Calculated properties

crystal & case & functional & remark & initial-state O 1s binding energy shift (averaged over non-hydroxyl O within 4 Å of the defect, relative to the same atoms in the defect-free structure, mean of 7 sites) [eV] & initial-state O 1s binding energy shift (averaged over non-hydroxyl O within 4 Å of the defect, relative to the same atoms in the defect-free structure, minimum of 7 sites) [eV] & initial-state O 1s binding energy shift (averaged over non-hydroxyl O within 4 Å of the defect, relative to the same atoms in the defect-free structure, maximum of 7 sites) [eV] \\
\hline
a-InGaZnO4 (cooling rate 3 K/ps) & O vacancy holding two H (charge +2) & r²SCAN & not checked against measurements; a learned potential made the glass; without the cell's charged background, about 0.2 eV higher per unit of positive charge; with the core hole its sign may differ; some sites include a lasting rearrangement of the glass & 0.15 & 0.02 & 0.24 \\